[ωB97M-V/SMD//B3LYP-D4] second transition state in the aqueous cleavage of the B-O bond of B(OH)F-OSi(OH)3 (a cluster model of borosilicate glass) by HF2⁻ with NH4⁺, 3 further explicit waters, etchant at 1 mol/L, its parts already together, associative path; at this point: H transfer: B-O Wiberg bond order (bond to the leaving group) = 0.63, intrinsic atomic orbital charge on the central B = 1.01 e, intrinsic atomic orbital charge on the leaving O = -0.84 e
[ωB97M-V/SMD//B3LYP-D4] second intermediate in the aqueous cleavage of the B-O bond of B(OH)2-OSi(OH)3 (a cluster model of borosilicate glass) by OH⁻, 2 further explicit waters, etchant at 1 mol/L, associative path; at this point: adduct: B-O Wiberg bond order (bond to the leaving group) = 0.75, intrinsic atomic orbital charge on the central B = 0.88 e, intrinsic atomic orbital charge on the leaving O = -0.93 e
[ωB97M-V/SMD//B3LYP-D4] first intermediate in the aqueous cleavage of the B-O bond of B(OH)F-OSi(OH)3 (a cluster model of borosilicate glass) by water (helped by NH3), 3 further explicit waters, etchant at 1 mol/L, associative path; at this point: adduct: B-O Wiberg bond order (bond to the leaving group) = 0.84, intrinsic atomic orbital charge on the central B = 0.96 e, intrinsic atomic orbital charge on the leaving O = -0.92 e